DFT (LDA) predicts that KAsS2 (P-3m1) has a formation energy of -0.7 eV/atom. hybrid DFT (HSE06) predicts that LaLuY2O6 (Pm) (+1% uniaxial deformation along [100]) has a computed band-gap energy of 5.4 eV. TPSS predicts that Y3BiO (Pm-3m) has a N(E) within ~0.4 eV of EF of 0.990 states/eV per atom. WC predicts that KAgSbCl6 (C2) (on the lattice of KAgBiCl6) has a computed band-gap energy of 0.0 eV. SevenNet-0 (machine-learned potential) predicts that CsLiO2Cl (Cm) has a Hill shear modulus of 6.36 GPa, a VRH-averaged elastic modulus E of 16.67 GPa, a Poisson's ratio (Voigt–Reuss–Hill average) of 0.309, a polycrystalline longitudinal elastic wave velocity vl of 2.921 km s⁻¹, a transverse elastic wave velocity in the polycrystal of 1.534 km s⁻¹ and a Debye temperature from elastic wave velocities of 173.6 K. DFT (LDA) gives Mg3PCl3 (Pm-3m) a me* of 0.34 m0. PBEsol+DMFT gives Sc3Pd2Ni (P4/mmm) a largest local d moment surviving at long times in the paramagnet of 0.062 Bohr magnetons, a largest unscreened (instantaneous) d-shell local moment of 1.020 Bohr magnetons and a quasiparticle mass enhancement of 1.065. DFT (PBEsol) predicts that InGa4N3As2 (R3m) has a volume of 16 Å3/atom. DFT (PBEsol) predicts that MnGa2S3O (P1) (remark: doubtful: two programs disagree under PBEsol) has a largest on-site spin moment of 3.903 Bohr magnetons. PET-MAD-S 1.6 (machine-learned potential) gives HfTaAl4 (F-43m) a lowest zone-center optical phonon frequency (negative if imaginary) of 121.8 cm-1. DD-r2SCANH gives BaMg2P2O8 (P-3) (cell parameters taken from SrMg2P2O8) a computed smallest direct gap of 9.161 eV. r2SCAN+rVV10 gives LaYO3 (C2/m) a computed band-gap energy of 4.4 eV. GW (G0W0 from HSE06) gives Mg3Ga2O6 (R3m) (-2.4% biaxial strain in the (0001) plane) a computed band-gap energy of 5.5 eV. hybrid DFT (HSE06) predicts that Mg3NF3 (Pm-3m) has a computed smallest direct gap of 5.303 eV. DFT (PBEsol) gives CaLa2Ga3 (P4/mmm) (uniaxial [001] strain of +2.4%, laterally clamped) a computed band-gap energy of 0.0 eV. PET-OMat-S (machine-learned potential) gives TaFeNiAl (F-43m) a polycrystalline longitudinal elastic wave velocity vl of 5.245 km s⁻¹, a transverse elastic wave velocity in the polycrystal of 2.614 km s⁻¹ and a Debye temperature from elastic wave velocities of 369.0 K.